Co on Zr's site in monoclinic ZrO2 (P21/c) (charge -1, spin 2, about C1 symmetry, nucleus: Zr with 7 O at 2.05 to 2.29 Å, 3.82 Å from the atom with the most spin) was studied in HSE06 hybrid DFT (remark: hardly checked against measurements for such a metal; the isotropic part lacks core polarization), where its axial ⁹¹Zr hyperfine coupling b (A∥ = a + 2b) equals -0.71 MHz.
A W–La defect pair (W_Hf–La_Hf) in hafnium zirconium oxide HfZrO₄ (No. 7) (polar orthorhombic phase, Hf and Zr in alternate (001) planes, charge -1, spin 1, about C1 symmetry, nucleus: Zr with 7 O at 2.01 to 2.34 Å, 3.44 Å from the atom with the most spin) was studied in r2SCAN on HSE06 geometries (remark: hardly checked against measurements for such a metal; the isotropic part lacks core polarization; in a test radical the isotropic part was over 25% off the all-electron value), where its axial ⁹¹Zr hyperfine coupling b (A∥ = a + 2b) equals -0.39 MHz.